According to PET-OMat-S (machine-learned potential), TaTi2W3 (space group P4/mmm) (remark: without LO-TO splitting) has a highest zone-center phonon frequency of 250 cm⁻¹.